DFT results

CaAl2Si2-type BaMg2As2 in P-3m1, No. 164 was studied in DFT (PBEsol) (remark: without LO-TO splitting), where its highest zone-center phonon frequency equals 266 cm-1.